DFT results

Q: What does r2SCAN+U give for Ca₂FeIrO₆ [C2/m]?
A: The unsigned on-site spin magnetic moment (Fe, w/ SOC) is 3.95 Bohr magnetons, the unsigned on-site spin magnetic moment (Ir, w/ SOC) is 0.81 Bohr magnetons, the unsigned on-site spin magnetic moment (O, w/ SOC) is 0.21 Bohr magnetons and the net spin magnetic moment including spin–orbit interaction is 6.74 μB per formula unit.

Q: What does r2SCAN meta-GGA give for Au₂MnPt [P4/mmm]?
A: The unsigned on-site spin magnetic moment (Mn, w/ SOC) is 4.32 Bohr magnetons.

Q: What does r2SCAN meta-GGA give for Cm₃ReN₆ [Cmc2₁]?
A: The abs(ms) on Cm (SOC) is 5.86 Bohr magnetons and the net spin magnetic moment including spin–orbit interaction is 18.50 μB per formula unit.

Q: What does r2SCAN meta-GGA give for ReRuTa₃ [P4/mmm]?
A: The unsigned on-site spin magnetic moment (Ru, w/ SOC) is 0.32 Bohr magnetons and the net spin magnetic moment including spin–orbit interaction is 0.29 μB per formula unit.

Q: What does r2SCAN meta-GGA give for Fe₄Pd₃Pt₂ [C2/m]?
A: The unsigned on-site spin magnetic moment (Fe, w/ SOC) is 3.30 Bohr magnetons, the unsigned on-site spin magnetic moment (Pd, w/ SOC) is 0.32 Bohr magnetons, the unsigned on-site spin magnetic moment (Pt, w/ SOC) is 0.41 Bohr magnetons and the net spin magnetic moment including spin–orbit interaction is 14.39 μB per formula unit.

Task: estimate the r2SCAN+U result for Ag₄F₁₀Pu [I4/m].
Answer: unsigned on-site spin magnetic moment (Ag, w/ SOC) 0.32 Bohr magnetons, unsigned on-site spin magnetic moment (Pu, w/ SOC) 3.41 Bohr magnetons and net spin magnetic moment including spin–orbit interaction 1.92 μB per formula unit

Task: estimate the r2SCAN meta-GGA result for AuFe₂Rh [Pmmm].
Answer: unsigned on-site spin magnetic moment (Fe, w/ SOC) 3.25 Bohr magnetons, unsigned on-site spin magnetic moment (Rh, w/ SOC) 0.84 Bohr magnetons and net spin magnetic moment including spin–orbit interaction 7.23 μB per formula unit